RPBE + dilute-defect thermodynamics run on TiSi (space group Pnma), interstitial Si, in an open site, not as a dumbbell, lowest such form found (remark: not checked against measurements) finished: effective (Arrhenius) formation energy at 300 °C (stoichiometric crystal) = 4.02 eV, effective (Arrhenius) formation energy at 300 °C (0.2 at.% excess Si) = 2.40 eV, effective (Arrhenius) formation energy at 300 °C (0.2 at.% excess Ti) = 5.61 eV
DFT (LDA) run on Hf0.5Zr0.5O2 in the polar orthorhombic Pca2_1 structure with La replacing 6.25% and Si replacing 3.12% of the cations, charge-balanced by vacancies on 1.56% of the O sites, zero external stress, single Zr15Hf14La2SiO63 SQS cell, concerted ferroelectric switching via tetragonal geometry (remark: not checked against measurements; includes an atom's hop to another site) finished: switching barrier = 27.6 meV per formula unit, energy of the reversed state relative to the start, with the dopants left in place = -11.9 meV per formula unit, spontaneous polarization (half the charge switched along c) = 48.0 μC/cm²
LC-ωPBE-D3(BJ)/SMD//B3LYP-D4 run on H2O + SiH(OH)(SiH3)(SnH3) → Si(OH)2(SiH3)(SnH3) + H2 (in water), undissociated solutes at 1 mol L⁻¹ in pure water, no explicit solvent molecules (remark: checked against only a few measurements) finished: Gibbs energy of reaction at 25 °C = -69.8 kJ/mol
ωB97X-D3(BJ) run on CuCl + HCl → CuHCl2 (gas phase, oxidative addition) (remark: a species has a lower, rearranged form; a species is a high-lying triplet, not what would really form) finished: Hirshfeld charge on the Cu in the product = 0.50 e